Computed values

PbCaTi2O6 (P4/mmm) | HSE | computed bandgap: 2.71 eV